Computed values

CuMgMo2N3 (copper magnesium molybdenum nitride) (space group P-3m1) | r2SCAN | magnetic moment: 0.00 μB per atom
rubidium metaphosphate (space group Immm) | r2SCAN | magnetic moment: 0.00 μB per atom
KBiSe2 (potassium bismuth selenide) (space group R-3m) | r2SCAN+rVV10 | magnetic moment: 0.00 μB per atom
GaZr2MoN5 (space group Pm) | r2SCAN | magnetic moment: 0.00 μB per atom
LaSbTe3 (space group Ama2) | r2SCAN+rVV10 | magnetic moment: 0.00 μB per atom
Ga3BaSbO5 (space group P2_1) | r2SCAN | magnetic moment: 0.00 μB per atom
YMgGaO4 (space group P-1) | r2SCAN | magnetic moment: 0.00 μB per atom
intermetallic BaGa4 (space group I4/mmm) | r2SCAN | magnetic moment: 0.00 μB per atom
Y2GeO (space group I-42d) | r2SCAN | magnetic moment: 0.00 μB per atom
BaB5O4 (space group Pmn21) | r2SCAN | magnetic moment: 0.00 μB per atom
intermetallic Fe2Co4NiBe (space group P4/mmm) | r2SCAN | magnetic moment: 1.56 μB per atom
MgTi3Se6 (magnesium titanium selenide) (space group P2_1/m) | r2SCAN+rVV10 (remark: the magnetic order is undecided) | magnetic moment: 0.20 μB per atom